formula	space group	system	method	result
NaLi$_{15}$O$_{8}$	#160	-	r2SCAN meta-GGA	computed band gap 3.2 eV
CoWTe$_{4}$	#31	-	r2SCAN meta-GGA	formation energy 0.0 eV per atom
(CH$_{4}$)$_{8}$(CS$_{2}$)	#5	B at the C position (BC)	r2SCAN+rVV10, against HSE06's band edges	defect's deepest level, from the nearer band edge 2.23 eV; defect's acceptor level, above the valence-band top 2.32 eV; defect's classical barrier to capture 11.89 eV; peak energy of the acceptor's emission 2.21 eV
Rb6Fe6SnSi17O48	P1	-	r2SCAN+U	volume 15 Å³ per atom